Calculated properties

When Ba3Ag2Bi4 (C2/m) is calculated with r2SCAN+rVV10, the mean Bader charge (Ba) is 1.25 e, the mean Bader charge (Ag) is -0.26 e and the mean Bader charge (Bi) is -0.81 e. When Ca2Au3Al4Ge (P-4m2) is calculated with DFT (r2SCAN), the density is 7.04 g/cm³. We ran r2SCAN+U on Sr4CoSbO8 (Cmmm) and found that its distance to the next valence band of its spin is 0.32 eV. When Ni5Ge3 (Cmmm, no. 65) is calculated with DFT (r2SCAN), the width of hyperbolic range is 0.00 eV and the mean interband ε2 from 800 to 2500 nm is 25. We ran r2SCAN+U on Li2CoW2O8 (P-1) and found that its field gradient Vzz (Li) is -0.054 ×10²¹ V/m², its field gradient's asymmetry (Li) is 0.94, its quadrupole coupling size (Li) is 0.052 MHz, its highest NQR line (Li) is 0.029 MHz, its field gradient Vzz (Co) is 9.78 ×10²¹ V/m² and its field gradient's asymmetry (Co) is 0.07. We ran r2SCAN+rVV10 on ordered LaSb0.25P0.75 (Pmmm, no. 47) and found that its field gradient Vzz (Sb) is -2.72 ×10²¹ V/m², its field gradient's asymmetry (Sb) is 0.82, its quadrupole coupling size (Sb) is 35.7 MHz and its highest NQR line (Sb) is 9.74 MHz. We ran DFT (r2SCAN) on Tl2Pd3(P2O7)2 (Imma) and found that its gap slope with pressure is 7.6 meV/GPa, its computed gap slope with log volume is -0.16 eV, its computed least direct gap slope with log volume is -0.63 eV and its hydrostatic bulk modulus is 21.1 GPa. We ran DFT (r2SCAN) on AgHfTeO6 (C2/c) and found that its largest spin moment within a sphere is 0.47 μB and its best other order less best altermagnet is -0.8 meV per magnetic atom. We ran r2SCAN+U on MnAt2O6 (P21, no. 4) and found that its mean electron effective mass is 1.10 m_e. We ran DFT (r2SCAN) on AcHSe (P63/mmc, no. 194) and found that its mean electron effective mass is 0.37 m_e. When penkvilksite-1M (Na2TiSi4O11·2H2O) is calculated with DFT (r2SCAN), the nearest neighbours (H–O) is 0.97 Å, the nearest neighbours (Si–O) is 1.60 Å, the nearest neighbours (Ti–O) is 1.93 Å and the nearest neighbours (Na–O) is 2.29 Å. When NbCrRuZn (F-43m) is calculated with DFT (r2SCAN), the electrons per atom (filled shells, Nb 4d) is 4.4, the band centre from the Fermi level (filled shells, Nb 4d) is -2.93 eV, the electrons per atom (filled shells, Cr 3d) is 5.0, the band centre from the Fermi level (filled shells, Cr 3d) is -2.59 eV, the electrons per atom (filled shells, Ru 4d) is 7.5 and the band centre from the Fermi level (filled shells, Ru 4d) is -2.82 eV.